formula	symmetry	system	method	remark	result
diamond cubic Si	Fd-3m	In on Si's site next to interstitial H, charge 0, C1 but nearly Cs symmetry, local vibrational mode: the highest of 2, mainly a stretch of Si-H	HSE06 at r2SCAN's lattice	rough, as the stretch pulls hard on its neighbours	ω_harm (64-site cell, 1 k-point) 2278 1/cm
hydroxylated α-cristobalite SiO2(101) (single silanols, 4.9 OH/nm²)	-	band of the rock of CH3 bonded to N (the 2nd highest in wavenumber of 3 such; one mode per cell) at the reacting site after the step O-H* + Mo(NtBu)2(NMe2)2 → O-Mo(NtBu)2(NMe2)* + HNMe2, 1.6 nm² cell	r2SCAN+rVV10	such values missed their lab check in r2SCAN+rVV10; the product may have lower forms	wave number (harmonic) 1140 1/cm; harmonic frequency ω of the deuterated analog (D for H) 917 1/cm